First-principles data

[r2SCAN] low-density a-InGaZnO4 (ρ = 5.53 g/cm³), In atom (neighbours O at 2.06, 2.09, 2.28, 2.37 and 2.39 Å; H at 1.91 Å; nearest metal Zn at 3.15 Å; 1.91 Å from the defect) at an O vacancy holding one H (charge +1; as H on metal; the missing O was bonded to 2 In and 1 Zn; nearest metals In at 2.1 Å, In at 2.1 Å, Zn at 2.7 Å, Zn at 3.6 Å and Zn at 3.6 Å) (remark: not checked against measurements; a learned potential made the glass; without the cell's charged background, about 0.2 eV higher per unit of positive charge; with the core hole its sign may differ): initial-state contribution to the In 1s binding energy shift from the average over In atoms in the defect-free film = 0.40 eV, initial-state In 1s core-level binding energy shift relative to the same atom in the defect-free structure = 0.54 eV